Calculated properties

According to r2SCAN ΔSCF, substitutional Au (Au$_{\mathrm{Ge}}$) in Ge (at the measured lattice, charge +1, atom: Ge with 1 Au at 2.41 Å and 3 Ge at 2.44 Å, 2.4 Å from the defect) (remark: such values missed their lab check; the ground state's spin is unsure; one k-point can split like atoms by about 0.3 eV) has an initial-state part of the Ge 2p shift (relative to the perfect crystal) of -0.41 eV.